DFT results

Ba2CaO2F2 (I4/mmm), (001) surface, ending in F over Ba; r2SCAN meta-GGA; outer atoms move out from slab middle (F) -0.05 Å
orthorhombic YF₃, Ca_Y; DD-RSH-CAM (remark: further charges may be stable); zero phonon line (electron capture at charge 0) 10.18 eV; relaxation energy (electron capture at charge 0) 2.11 eV; mean phonon energy (electron capture at charge 0) 40 meV; lower bound on the Huang Rhys factor (electron capture at charge 0) 52.2; classical barrier to nonradiative capture (electron capture at charge 0) 7.73 eV; emission peak if radiative (electron capture at charge 0) 8.07 eV
monoclinic AgBO₂ (Cc), Cd_Ag, in equilibrium with the phases into which the crystal would decompose; r2SCAN with HSE06 band edges; formation energy with Fermi level in mid gap 2.10 eV
monoclinic CaS₃O₁₀ (P2₁/c), V_Ca, in the growth that favours it most; r2SCAN with HSE06 band edges (remark: further charges may be stable); formation energy with Fermi level at valence band top (charge -1) 3.82 eV; formation energy with Fermi level at valence band top (charge -2) 6.68 eV
zincblende GaP (F4̄3m), Te_P; r2SCAN meta-GGA (remark: the host may rearrange around Te_P(-1); at or just beyond a band edge in HSE06); transition level above valence band (+1/-1) 2.00 eV
BaO3 (Aea2), (011) surface, ending in half a plane of Ba over half a plane of O and O, from the bulk band edges; r2SCAN meta-GGA; ionization potential 3.59 eV
monoclinic Cu₂CdSiSe₂S₂ (C2), Cuᵢ migration, ion charge: 1, path: the easiest that leads in all three directions; r2SCAN on a learned potential's paths; migration barrier in all three directions 0.31 eV
triclinic Ba₂BiIrO₆(111) slab (P1̄), top layer half a plane of Bi, then Ba; r2SCAN meta-GGA; outer atoms move out from slab middle (Bi) -0.14 Å
cubic Ba₂InIrO₆(111) slab (Fm3̄m), top layer half a plane of In, then BaO₃; r2SCAN meta-GGA; tensile surface stress averaged over directions 0.7 N/m
PtSnTe (P213), (100) surface, ending in SnTe over 2 Pt; r2SCAN meta-GGA; outer atoms move out from slab middle (Te) -0.02 Å; outer atoms move out from slab middle (Sn) -0.29 Å
monoclinic Ca₂NiZn(001) slab (P2₁/m), top layer Ca, then Zn; r2SCAN meta-GGA; outer atoms move out from slab middle (Ca) -0.15 Å
Sr2Cu3O4Cl2 (I4/mmm), (112) surface, ending in Cu2O2 over Sr, from the bulk band edges; HSE06 hybrid DFT; ionization potential 4.76 eV
Mg2(BO3)F (Pnma), O on F's site; r2SCAN with HSE06 band edges (remark: further charges may be stable); emission width at 300 K (electron capture at charge 0) 0.85 eV
HfSiO4 (I41/amd), F on O's site next to interstitial H; PBE0 (remark: the host may rearrange around F_O–H_i(-2); some electrons of F_O–H_i(-4) may be the host's own); transition level above valence band (-2/-4) 7.30 eV
cubic Y₂O₃, F_O–V_O pair; r2SCAN meta-GGA; lowest energy found relative to the nearest pair (charge +3, 3.93 Å apart) 0.05 eV; lowest energy found relative to the nearest pair (charge +3, 4.24 Å apart) 0.32 eV; lowest energy found relative to the nearest pair (charge +3, 4.55 Å apart) 0.31 eV; lowest energy found relative to the nearest pair (charge +3, 4.57 Å apart) 0.41 eV; lowest energy found relative to the nearest pair (charge +3, 4.67 Å apart) -0.08 eV; lowest energy found relative to the nearest pair (charge +3, 4.87 Å apart) -0.16 eV
In2O3, Mo migration by the interstitial mechanism, bixbyite, charge +6; RPA+ on r2SCAN's orbitals (remark: r2SCAN's barrier changed by -0.56 eV from the smaller supercell to the larger, so it may not be converged in the cell's size; In r2SCAN another form that isn't compact lies up to 0.7 eV below the one that the barrier counts from; The lowest form's or the saddle's largest moves, in the smaller cell and then in HSE06, add up to over 0.8 Å, so HSE06's value is less sure; this method missed its lab check); migration barrier (in all three dimensions) 2.34 eV